Computed values

At the DFT (LDA) level, Pb2Cr3As2O2 [I-4m2] shows a net spin moment of 0.4 μB/atom.
According to DFT-PBEsol, FePdB2 [Imma] (on the lattice of FeNiB2) has a net spin moment of 0.2 μB/atom.